monoclinic TiTa2NbC4 (P2/m) was studied in DFT-r2SCAN, where its interband part of Im ε(ω) at a photon energy of 0.5 eV equals 29, its interband part of Im ε(ω) at a photon energy of 0.75 eV equals 14, its interband part of Im ε(ω) at a photon energy of 1 eV equals 9.3, its interband part of Im ε(ω) at a photon energy of 1.25 eV equals 8.4, its interband part of Im ε(ω) at a photon energy of 1.5 eV equals 8.4 and its interband part of Im ε(ω) at a photon energy of 2 eV equals 8.1.
Within DFT-r2SCAN, SrLa2Mg9 (R-3m) is found to have a CIELAB lightness L* of 85, a CIELAB red-green coordinate a* of 5, a CIE b* of 0.00 and a C* value in CIELAB color space of 5.
orthorhombic SrCu2ZnGa (Imm2) was studied in DFT-r2SCAN (remark: metallic, and in good metals electrons carry most of the heat), where its bulk-to-shear modulus ratio equals 3.01, its speed of sound (longitudinal) equals 3.95 km s⁻¹, its transverse elastic wave velocity v_t equals 1.90 km s⁻¹, its average elastic wave velocity v_m equals 2.13 km s⁻¹, its θ_D equals 239 K and its glass limit of κ_lat equals 0.61 W/m·K.
rhombohedral LaScS2 (R3m) was studied in DFT-r2SCAN, where its absorption cross section per unit volume of a small sphere in water from 400 to 700 nm equals 33 μm²/μm³ and its absorption cross section per unit volume of a small sphere in water from 700 to 1350 nm equals 8.2 μm²/μm³.
Within DFT-r2SCAN, rhombohedral SrPdGa2 (R-3m) is found to have an interband part of Im ε(ω) at a photon energy of 3 eV of 5.8 and an interband part of Im ε(ω) at a photon energy of 5 eV of 5.3.
Within DFT-r2SCAN, La5Ir3Ga2 (I213) is found to have a V/N of 24.8 Å³ per atom.
orthorhombic ZrTaN3 (Pnma) was studied in DFT-r2SCAN, where its ΔH_f equals -1.47 eV atom⁻¹.
Zr6PdZn5 (Immm) was studied in DFT-r2SCAN, where its ΔH_f equals -0.33 eV atom⁻¹.
tetragonal Sr2Au4Sn3Ge (P-4m2) was studied in DFT-r2SCAN, where its wavelength of the dip in reflectivity equals 440 nm and its reflectivity at the dip wavelength equals 45 %.
monoclinic WFe2Ni2 (C2/m) was studied in DFT-r2SCAN, where its interband part of Im ε(ω) at a photon energy of 0.5 eV equals 62, its interband part of Im ε(ω) at a photon energy of 0.75 eV equals 55, its interband part of Im ε(ω) at a photon energy of 1 eV equals 52, its interband part of Im ε(ω) at a photon energy of 1.25 eV equals 50, its interband part of Im ε(ω) at a photon energy of 1.5 eV equals 39 and its interband part of Im ε(ω) at a photon energy of 2 eV equals 29.
LiBa4Bi3O12 (Im-3m) was studied in DFT-HSE06, where its theoretical band gap including spin-orbit coupling equals 1.94 eV.
Within r²SCAN shifted to the HSE06 gap, monoclinic K2CdPu3O12 (P2/c) is found to have a refractive index in the long-wavelength limit of 2.12, an electronic part of the relative permittivity (ε_el) of 4.51, a refractive index at a wavelength of 589 nm of 2.26, an optical birefringence (λ → ∞) of 0.093, a double refraction for 589 nm light of 0.184 and an absorption threshold for vertical transitions at α = 1 μm⁻¹ of 2.69 eV.
Within r²SCAN+rVV10, Tl2ZnSnCl6 (P1) is found to have a shortest Zn–Cl bond length of 2.23 Å, a shortest Sn–Cl bond length of 2.50 Å and a shortest Tl–Cl bond length of 3.06 Å.
hexagonal Y3Mg2Pt3 (P63/mcm) was studied in DFT-r2SCAN, where its ΔH_f equals -1.06 eV atom⁻¹.
Within r²SCAN+U, rhombohedral Li2CrTc3O8 (R3m) is found to have a N_V (300 K) of 1.5e+19 cm⁻³, an energy separation to the next valence band of the same spin of 2.15 eV and an energy spacing ΔE between the α- and β-spin valence-band tops of 0.62 eV.
Within DFT-r2SCAN, cubic Ir2CuSn (Fm-3m) is found to have a real part of the relative permittivity at 633 nm of -1.0 and an imaginary part of the dielectric function at 633 nm of 19.